Crystal, Symmetry, System, Functional, Remark, Result
the reaction SiICH2CHCH2* → SiCH2CHCH2* + I* on Co/Si-terminated CoSi2(110), -, -, harmonic transition-state theory on RPBE//rev-vdW-DF2, -, "log10 of the backward rate constant in s⁻¹ (300 °C, per site at unit coverages) 2.7"
Ni(cyclo[CCHCHCHCH]) adsorbed on Al-terminated NiAl(100), -, -, optB88-vdW//rev-vdW-DF2, the same calculation in rev-vdW-DF2 missed its lab check, "formation energy (against Ni(s), CH4(g) and H2(g)) 4.10 eV"
amorphous In-Zn oxide (In:Zn = 1:5), -, "O atom (bonded to 1 In and 2 Zn; to 1 In and 3 Zn without the defect; 3.52 Å from the defect) at an O vacancy (charge +2; the missing O was bonded to 1 In and 3 Zn; nearest metals Zn at 2.2 Å, In at 2.3 Å, Zn at 2.3 Å, Zn at 2.5 Å and Zn at 3.3 Å)", r²SCAN, "not checked against measurements; a learned potential made the glass; without the cell's charged background, about 0.2 eV higher per unit of positive charge; with the core hole its sign may differ", initial-state O 1s binding-energy shift (relative to its element's mean in the defect-free film) -0.75 eV; initial-state O 1s binding-energy shift (relative to the same atom without the defect) -0.41 eV
"(111) facet of In2O3 in the bixbyite structure, hydroxylated to 3.4 bridging OH per nm²", -, "C atom (in CH4GaO; bonded to 3 H and Ga) of the adsorbed product of the step O-GaMe2* + H2O → O-GaMe(OH)* + CH4 (earlier: GaMe3 binds at O-H and loses Me as CH4), adsorbed at a surface density of 0.56 × 10¹⁴ per cm²", PBEsol ΔSCF on r²SCAN+rVV10 geometries, "its lab check passed, but had no case like this; the product may have lower forms", "core-level C 1s binding energy (from the vacuum level of the adsorbate-free surface, calibrated to one measured line) 288.50 eV"
"gallium zinc oxide (amorphous, 2 Ga per 1 Zn)", -, "O atom (bonded to 2 Ga and 1 Zn at 1.82 to 1.89 Å), defect-free, melt-quenched sample 5", HSE06 on r²SCAN geometries, such values missed their lab check; a learned potential made the glass, quadrupole coupling C_Q of ¹⁷O 5.48 MHz
monoclinic (P21/c) Hf0.5Zr0.5O2 with Y on 6.25% of the cation sites and P on 6.25% of the cation sites, -, "stress-free, one quasi-random Hf14Zr14Y2P2O64 cell", DFT-LDA, not checked against measurements, energy relative to the polar Pca21 phase -40.4 meV per formula unit
transition state of the gas-phase ligand exchange Ir(acac)(cod) + BCl3 → Ir(cod)Cl + BCl2OC(CH3)(CHC(CH3)(O)), -, "singlet path, step 2 of 2; acac: acetylacetonate, cod: 1,5-cyclooctadiene", ωB97X-D3(BJ), -, Ir-O distance (bond that the reaction breaks) 2.10 Å; Ir-O Mayer bond order (bond that the reaction breaks) 0.30; B-Cl distance (bond that the reaction breaks) 2.48 Å; B-Cl Mayer bond order (bond that the reaction breaks) 0.35; Ir-Cl distance (bond that the reaction forms) 2.38 Å; Ir-Cl Mayer bond order (bond that the reaction forms) 0.56
rhombohedral LaAlO3, R-3c, "Ca–vacancy complex (CaLa–VO), charge state +1", r²SCAN, -, Bader charge of O (mean over 2 atoms 2.2 Å from the defect's centre) -1.58 e; Bader charge of O (mean over 2 atoms 2.4 Å from the defect's centre) -1.57 e; Bader charge of Al (mean over 2 atoms 2.6 Å from the defect's centre) 2.48 e; Bader charge of O (mean over 2 atoms 3.3 Å from the defect's centre) -1.57 e; Bader charge of O (one atom 3.4 Å from the defect's centre) -1.56 e; Bader charge of O (mean over 5 atoms 3.5 Å from the defect's centre) -1.56 e
"InMe3 adsorbed on diamond(111), with one H on each top C atom", -, "molecular adsorption, coverage 1.14 nm⁻²", rev-vdW-DF2//r²SCAN+rVV10, not checked against measurements, adsorption energy (negative if bound) -0.43 eV
"bare Si(100), with buckled dimers (p(2×2))", -, "N atom (in C8H21N2Si; bonded to H, C and Si) of reacted SiH2(NHtBu)2 (split into C8H21N2Si (on Si) and H (on Si)), coverage 0.42 per nm²", PBEsol ΔSCF on r²SCAN+rVV10 geometries, "its lab check passed, but had no case like this; other products may be lower", "core-level N 1s binding energy (from the vacuum level of the adsorbate-free surface, calibrated to one measured line) 403.86 eV"
gaseous MnCp(C2H4)(CO)2⁺, -, cation of: dicarbonyl(cyclopentadienyl)(ethylene)manganese, ωB97M-V//ωB97X-D3(BJ), -, ground-state spin multiplicity 2
hexagonal La2O3, P-3m1, "Co dopant on a La site (CoLa), net charge 0, S = 2 spin state, roughly Cs-symmetric", PBEsol on HSE06 geometries, -, net spin on all the Co atoms 2.83 electrons; net spin on all the La atoms 0.07 electrons; net spin on all the O atoms 1.10 electrons
Zn(C2H5)2 on Ir(111) precovered with C5HF6O2 (hfac) at 1.9 per nm², -, "1.61 nm² cell, hfac: hexafluoroacetylacetonate", rev-vdW-DF2, this method missed its lab check on clean surfaces; an adsorbed state may be short-lived; it may split as it lands; the clean surface's cell may differ in width, change in adsorption energy from the clean surface (positive if weaker) 0.06 eV
amorphous indium gallium zinc oxide with an atomic ratio of In:Ga:Zn = 1:4:1, -, "O atom (neighbours Ga at 1.90 Å (which has 4 O), Ga at 1.94 Å (5 O), Ga at 2.06 Å (5 O), Ga at 2.13 Å (5 O); 3.66 Å from the defect) at interstitial H (charge -1; as H on metal; nearest metals Ga at 1.6 Å, Ga at 1.6 Å, Ga at 2.5 Å, Ga at 3.1 Å and Ga at 3.3 Å)", HSE06 ΔSCF on r²SCAN geometries, "not checked against measurements; a learned potential made the glass; usually not the lowest form at this charge; includes a lasting rearrangement of the glass; without the cell's charged background, about 0.2 eV higher per unit of positive charge", core-level O 1s binding-energy shift (relative to its element's mean in the defect-free film) 0.44 eV
N_O near the a-SiO2/a-InGaZnO4 interface, -, "distance to interface 1 = 5.5 Å, in a-SiO2, Si coordination number 2", HSE, one site in one model; a metastable level; not converged with the cell's size; this method missed its lab check; includes rebonding, vertical level above valence band of amorphous InGaZnO4 (charge +2 to +1) 3.40 eV; relaxation energy after the vertical transition (charge +2 to +1) 1.80 eV; mass-weighted displacement ΔQ between the charge states (+2/+1) 9.1 amu^½ Å
ordered Mg0.25Zn0.75Se, P-43m, "Ru dopant on a Mg site (RuMg), ordered phase of the alloy", DD-RSH-CAM, -, "distance from the Ru atom to its nearest neighbour, Se (charge -1) 2.55 Å; displacement of the Ru atom from the lattice site (charge -1) 0.01 Å"